Within ωB97X-D3(BJ), the transition state of the gas-phase protolysis In(CH3)3 + N2H4 → In(NH2NH)(CH3)2 + CH4 (singlet path) is found to have an interatomic distance R(In-C) of the cleaving bond of 2.47 angstrom, a MBO(In–C) for the breaking bond of 0.47, an interatomic distance R(H-N) of the cleaving bond of 1.33 angstrom, a MBO(H–N) for the breaking bond of 0.40, a length of the forming In–N bond of 2.20 angstrom and a forming-bond In-N Mayer BO of 0.55.
an N vacancy near the interface of Al2O3 on GaN(0001) (6.1 Å into the GaN from interface 2, the N face, (000-1), of GaN against Al2O3, at a site bonded to 4 Ga) was studied in HISS (remark: one site in one model; the same calculation in HSE06 missed its lab check), where its U_eff (q = +1) equals 2.44 eV and its U_eff (q = 0) equals 0.07 eV.